Task: estimate the PBEsol result for the Bi(Si) defect in hexagonal WSi2 (1/18 substitution).
Answer: substitution energy 4.9 eV

Q: What does LDA give for the Zn(Ge) defect in V6GeSb (space group #200) (1/4 substitution) (remark: doubtful: it includes the strain energy of another functional's geometry)?
A: The substitution energy is 2.1 eV.

Task: estimate the HSE06 result for the LaAuO3 (100) surface (space group #11) (slab thickness = 11.4 Å).
Answer: computed band gap 3.3 eV

Q: What does PBEsol give for SrCa5Se6 (space group #12)?
A: The computed band gap is 1.9 eV.

Task: estimate the HSE06 result for the (010) surface of Sn3GeSi2 (space group Cm) (8.5 Å film, hydrogen-capped).
Answer: electron affinity χ 3.3 eV

Task: estimate the HSE06 result for a slab model of the (010) surface of LaPTe (thickness t ≈ 8 Å (ordered-cell indices)).
Answer: VBM depth below vacuum 4.5 eV

Q: What does PBEsol give for Na2GaAlO4 (space group #82) (remark: doubtful)?
A: The orientationally averaged effective hole mass (harmonic average) is 2.860 m_e.

Task: estimate the r2SCAN result for Ba2Pd4As2BiSb (space group #63).
Answer: mean density of states in a window of roughly ±0.4 eV centred on EF 0.410 states/eV per atom and mixing enthalpy with respect to I4/mmm BaPd2AsSb and I4/mmm BaPd2AsBi 1.993 meV per atom

Q: What does PBEsol give for YScAlInN4 (space group #10)?
A: The static εr is 38.

Task: estimate the r²SCAN+rVV10 result for the (10-10) surface of Sr2Mg6Sn3 (space group P-62m) (22.4 Å film) (remark: doubtful: it includes the strain energy of another functional's geometry).
Answer: surface energy per unit area 0.7 J m⁻²

Task: estimate the r2SCAN result for the RuRh (10-11) surface (space group #164) (slab thickness = 9.0 Å).
Answer: work function 4.7 eV

Q: What does HSE06 give for FePdPt3 (space group #8)?
A: The heat of formation is -0.3 eV per atom.

Task: estimate the r2SCAN result for KAlTi2O6 (space group C2/c).
Answer: cell volume per atom 15 A^3/atom

Q: What does r²SCAN+SOC give for the (100) surface of Pd2SnP (space group Pnma) (13.8 Å film)?
A: The work function is 4.4 eV.

Task: estimate the MACE-MPA-0 (machine-learned potential) result for Sc2Co3Cu2Au2 (space group #42).
Answer: heat of formation -0.3 eV per atom

Q: What does LDA give for N substituting for O in FeVO4 (space group I-4m2) (1 in 16)?
A: The total spin moment ms of the cell is 1 μ_B and the largest on-site spin moment is 3.802 μ_B.

Q: What does r2SCAN give for the Au(Co) defect (next to 6 Co, 2 Pd and 4 Pt) in Co5Pt2Pd (space group #139) (1/20 substitution) (remark: doubtful: the cells may differ in a second way, such as a distortion that only some of them made, so their differences needn't come from the stated change)?
A: The length of lattice vector a is 5.305 Å, the c is 7.390 Å and the relative change in volume per atom is 1.117 %.

Q: What does LDA give for HfZrH4S4 (space group #12)?
A: The polycrystalline shear modulus in the Voigt-Reuss-Hill approximation is 17.05 GPa, the VRH Young's modulus is 42.25 GPa, the ω_max(Γ) of the simulation cell is 3976 cm-1 and the Voigt-Reuss-Hill Poisson ratio ν_VRH is 0.239.

Task: estimate the rev-vdW-DF2 result for Nb4Sn3 (space group #139).
Answer: mean density of states in a window of roughly ±0.4 eV centred on EF 0.590 states/eV per atom

Task: estimate the PBEsol result for the Fe4Al3Si (110) surface (space group #123) (slab thickness = 4.0 Å).
Answer: computed band gap 0.0 eV

Task: estimate the HISS result for MgLaSn (space group #139).
Answer: mean density of states in a window of roughly ±0.2 eV centred on EF 0.383 states/eV per atom

Q: What does r2SCAN give for the V(B) (q = 0) defect in HZn2BO4 (space group #4) (calculated in a cell of 32 atoms)?
A: The average outward displacement of the defect's nearest neighbors is -0.159 Å and the maximum host-atom displacement is 0.683 Å.

Task: estimate the HSEsol result for the Ti3AsSe3 (11-20) surface (space group #176) (slab thickness = 9.8 Å) (remark: doubtful: it includes the strain energy of another functional's geometry).
Answer: surface energy per unit area 1.0 J m⁻²

Task: estimate the HSEsol result for YGaN2 (space group #156).
Answer: computed minimum vertical band gap 2.268 eV